Computed values

With r2SCAN, we obtain for monoclinic Y₂CF (#10) a nearest neighbours (Y–F) of 2.37 Å and a nearest neighbours (Y–C) of 2.48 Å. With r2SCAN+rVV10 shifted to the HSE06 gap, we obtain for triclinic C₁₂H₁₇PS (#1) an onset of direct absorption at 1 per μm of 4.45 eV, a computed onset above band gap of 0.04 eV, an onset of direct absorption at 10 per μm of 5.47 eV, a direct absorption at 589 nm of 0.00 per μm and an efficiency of an ideal solar cell 0.5 μm thick by direct absorption of 0.0 %.